Computed values

Q: What does DFT-LDA give for HfMoS5 [I4mm, tetragonal] (cell parameters taken from VMoS5)?
A: The DOS near EF (about ±0.2 eV) is 0.493 states/eV per atom.

Task: estimate the revPBE result for NbHf2C2N [P3m1, trigonal].
Answer: DOS near EF (about ±0.2 eV) 0.264 states/eV per atom